- OH-terminated amorphous SiO2 (4.1 OH nm⁻²), reaction O-H* + Ru(tmm)(CO)3 → O-Ru(CO)3(tmm·H)* (Ru(tmm)(CO)3 = tricarbonyl(trimethylenemethane)ruthenium) at a full inhibitor layer of (dimethylamino)dimethyl(octyl)silane (bound by SiMe2(nOct)(NMe2) + H* → SiC10H23* + C2H7N; 2.8 per nm²), 1.45 nm² cell, gas at 10 Pa: transition-state theory on r2SCAN+rVV10 (remark: not checked against measurements; from a constrained structure, not a true saddle; one patch of a glass that a learned potential made; the final products' energy is unknown; the slab has a lower form; with estimated vibrations) log10(r_net / s⁻¹) per site at 150 °C, competing reactions neglected -41.5, log10(r_net / s⁻¹) per site at 250 °C, competing reactions neglected -33.9, log10(r_net / s⁻¹) per site at 350 °C, competing reactions neglected -28.7